Computed values

compound & system & method & remark & reaction energy including product desorption, relative to the separated reactants [eV] \\
\hline
a-Ta2O5 with an OH site density of 4.7 sites/nm² & reaction [C2H5O]* + MoO2Cl2 → Cl* + [C2H5O]MoO2Cl at a full inhibitor layer of ethanol (bound by EtOH + OH* → C2H5O* + H2O; 4.7 per nm²), less one molecule per cell,, 1.27 nm² supercell & r2SCAN+rVV10 & not checked against measurements; one patch of a glass that a learned potential made; the slab has a lower form & 0.14 \\